Formula; Space group; Functional; Volume per atom [Å³/atom]
MnFePt3Ni3; P-4m2; SevenNet-l3i5 (machine-learned potential); 12.7